First-principles data

Q: What does BEEF-vdW on rescaled rev-vdW-DF2 geometries give for Rh in place of one Pt atom in the top plane of the Pt(111) surface (remark: the same calculation in rev-vdW-DF2 missed its lab check on pure metals)?
A: The ΔE_sub (Rh from Rh(s), Pt to Pt(s)) is 0.31 eV and the energy change on moving the impurity to this site from an equivalent site 4.6 Å below the surface is 0.35 eV.

Task: estimate the r2SCAN result for Ge-for-Ta substitution in amorphous Ru37Ta37N26 (sample mean, one value per site) (remark: not checked against measurements; a learned potential made the glass; only 2 sites gave a value).
Answer: E_f of the substitutional defect relative to bulk Ge and bulk Ta 2.20 eV

Task: estimate the BEEF-vdW on rescaled rev-vdW-DF2 geometries result for Ga-substituted ZrSi2(021) (Si-terminated, one Si → Ga, site depth 5.6 Å) (axis convention c < a < b) (remark: the same calculation in rev-vdW-DF2 missed its lab check on pure metals).
Answer: substitution energy of Ga for Si (Ga referenced to gas-phase GaH3 minus 3/2 H2, Si to solid Si) -1.03 eV

Q: What does BEEF-vdW on rescaled rev-vdW-DF2 geometries give for one Zr atom filling a single Ru vacancy in the uppermost plane of the Al/Ru-terminated RuAl (110) facet (remark: the same calculation in rev-vdW-DF2 missed its lab check on pure metals)?
A: The ΔE_sub (Zr from Zr(s), Ru to Ru(s)) is -0.56 eV and the energy change on moving the impurity to this site from an equivalent site 4.2 Å below the surface is -0.91 eV.

Task: estimate the PBEsol on r2SCAN geometries result for Pd-for-Ti substitution in amorphous Ti42Si8N50 (sample mean, one value per site) (remark: not checked against measurements; a learned potential made the glass).
Answer: E_f of the substitutional defect relative to bulk Pd and bulk Ti 2.78 eV

Task: estimate the rev-vdW-DF2 result for substitutional Pd at the Ni site 0.1 Å below the Ni/Si-terminated NiSi(010) surface (cell edges b₀ < a₀ < c₀) (remark: this method missed its lab check on pure metals).
Answer: Pd_Ni defect formation energy (μ_Pd from solid Pd, μ_Ni from ferromagnetic bulk Ni) -0.34 eV and energy change on moving the impurity to this site from an equivalent site 5.0 Å below the surface -0.56 eV

Task: estimate the r2SCAN+rVV10 on rescaled rev-vdW-DF2 geometries result for Br in place of one Ti atom 2.2 Å below the TiN(100) surface (remark: the same calculation in rev-vdW-DF2 missed its lab check on pure metals; metastable, as a structure with a displaced host atom lies over 1 eV lower).
Answer: Br_Ti defect formation energy with chemical potentials fixed by gas-phase HBr minus ½ H2 for Br and the elemental solid for Ti 10.93 eV and energy change on moving the impurity to this site from an equivalent site 4.2 Å below the surface 0.85 eV

Q: What does r2SCAN+rVV10 on rescaled rev-vdW-DF2 geometries give for Zn-substituted ScSi(010) (Sc-terminated, one Sc → Zn, site depth 4.8 Å) (axis convention c < a < b) (remark: the same calculation in rev-vdW-DF2 missed its lab check on pure metals)?
A: The ΔE_sub (Zn from Zn(s), Sc to Sc(s)) is 2.91 eV.

Q: What does rev-vdW-DF2 give for one Pd atom filling a single Pt vacancy 1.0 Å beneath the Si-terminated (011) facet of PtSi (cell edges b₀ < a₀ < c₀) (remark: this method missed its lab check on pure metals)?
A: The ΔE_sub (Pd from Pd(s), Pt to Pt(s)) is 0.23 eV and the energy change on moving the impurity to this site from an equivalent site 4.0 Å below the surface is 0.08 eV.

Task: estimate the BEEF-vdW on rescaled rev-vdW-DF2 geometries result for the hexagonal MoSi2(10-11) surface (Si-terminated) containing one Sc-on-Mo point defect at a depth of 2.4 Å (remark: the same calculation in rev-vdW-DF2 missed its lab check on pure metals).
Answer: ΔE_sub (Sc from Sc(s), Mo to Mo(s)) 0.56 eV and energy change on moving the impurity to this site from an equivalent site 4.6 Å below the surface -0.01 eV

Q: What does rev-vdW-DF2 give for one H dopant atom occupying a lattice site in the surface plane of FM Co(0001) (H against the vacancy wall, formation of the vacancy counted) (remark: this method missed its lab check on pure metals; metastable, as the impurity lies lower away from the site)?
A: The substitutional energy of H in place of Co (H from ½ H2 gas, Co to FM bulk Co) is 0.92 eV and the energy change on moving the impurity to this site from an equivalent site 4.0 Å below the surface is -0.92 eV.

Task: estimate the RPBE on rescaled rev-vdW-DF2 geometries result for the Cu(110) slab with a single Zr-for-Cu substitution at 1.2 Å depth (remark: the same calculation in rev-vdW-DF2 missed its lab check on pure metals).
Answer: ΔE_sub (Zr from Zr(s), Cu to Cu(s)) 0.17 eV and energy change on moving the impurity to this site from an equivalent site 3.7 Å below the surface -0.26 eV

Q: What does PBEsol on r2SCAN geometries give for Si-for-Pd substitution in amorphous Pd80Si20 (sample mean, one value per site) (remark: not checked against measurements; a learned potential made the glass)?
A: The E_f of the substitutional defect relative to bulk Si and bulk Pd is -0.41 eV.

Task: estimate the r2SCAN+rVV10 on rescaled rev-vdW-DF2 geometries result for substitutional Ir at the Si site 5.0 Å below the Si/Ti-terminated TiSi(210) surface (axes b < c < a) (remark: the same calculation in rev-vdW-DF2 missed its lab check on pure metals).
Answer: ΔE_sub (Ir from Ir(s), Si to Si(s)) 0.70 eV

Task: estimate the r2SCAN+rVV10 on rescaled rev-vdW-DF2 geometries result for substitutional Ge at the Co site 3.8 Å below the Co/Si-terminated CoSi2(110) surface (remark: the same calculation in rev-vdW-DF2 missed its lab check on pure metals).
Answer: Ge_Co defect formation energy (μ_Ge from solid Ge, μ_Co from ferromagnetic bulk Co) 2.37 eV

Task: estimate the r2SCAN result for Mg-for-Mo substitution in amorphous MoN (sample mean, one value per site) (remark: not checked against measurements; a learned potential made the glass).
Answer: E_f of the substitutional defect relative to bulk Mg and bulk Mo -0.23 eV

Q: What does BEEF-vdW on rescaled rev-vdW-DF2 geometries give for Ga_Ta defect at a depth of 0.9 Å in N-terminated ε-TaN(10-11) (remark: the same calculation in rev-vdW-DF2 missed its lab check on pure metals; metastable, as a structure with a displaced host atom lies lower)?
A: The substitution energy of Ga for Ta (Ga referenced to gas-phase GaH3 minus 3/2 H2, Ta to solid Ta) is 0.91 eV and the energy change on moving the impurity to this site from an equivalent site 3.3 Å below the surface is -1.07 eV.

Task: estimate the r2SCAN result for P-for-Ir substitution in amorphous Ir45Ta55 (sample mean, one value per site) (remark: not checked against measurements; a learned potential made the glass; only 2 sites gave a value).
Answer: E_f of the substitutional defect relative to bulk P and bulk Ir 0.36 eV

Task: estimate the rev-vdW-DF2 result for substitutional Zr at the Si site 4.4 Å below the Co/Si-terminated CoSi(100) surface (remark: this method missed its lab check on pure metals; the clean slab may be magnetic).
Answer: ΔE_sub (Zr from Zr(s), Si to Si(s)) 1.32 eV

Q: What does r2SCAN give for Zn-for-Ru substitution in amorphous Ru50Ti50 (sample mean, one value per site) (remark: not checked against measurements; a learned potential made the glass)?
A: The E_f of the substitutional defect relative to bulk Zn and bulk Ru is 0.19 eV.

Q: What does RPBE on rescaled rev-vdW-DF2 geometries give for H_Rh in the outermost atomic layer of Rh(100) (H against the vacancy wall, formation of the vacancy counted) (remark: the same calculation in rev-vdW-DF2 missed its lab check on pure metals; metastable, as the impurity lies lower away from the site)?
A: The substitutional formation energy of H on the Rh site relative to ½ H2(g) and bulk Rh is 0.56 eV and the energy change on moving the impurity to this site from an equivalent site 3.7 Å below the surface is -1.20 eV.

Q: What does BEEF-vdW on rescaled rev-vdW-DF2 geometries give for the W(100) slab with a single Nb-for-W substitution at 1.5 Å depth (remark: the same calculation in rev-vdW-DF2 missed its lab check on pure metals)?
A: The ΔE_sub (Nb from Nb(s), W to W(s)) is -0.20 eV and the energy change on moving the impurity to this site from an equivalent site 4.6 Å below the surface is -0.02 eV.

Task: estimate the BEEF-vdW on rescaled rev-vdW-DF2 geometries result for Sc_Ir in the outermost atomic layer of Ir(100) (remark: the same calculation in rev-vdW-DF2 missed its lab check on pure metals; the real surface reconstructs, unlike this one).
Answer: ΔE_sub (Sc from Sc(s), Ir to Ir(s)) -2.83 eV and energy change on moving the impurity to this site from an equivalent site 3.8 Å below the surface -0.91 eV

Q: What does RPBE on rescaled rev-vdW-DF2 geometries give for one substitutional silver atom on the titanium sublattice 2.8 Å beneath the Si/Ti-terminated (131) facet of TiSi2 in the C54 structure (lattice constants ordered a < b < c) (remark: the same calculation in rev-vdW-DF2 missed its lab check on pure metals)?
A: The ΔE_sub (Ag from Ag(s), Ti to Ti(s)) is 3.20 eV and the energy change on moving the impurity to this site from an equivalent site 4.6 Å below the surface is 0.22 eV.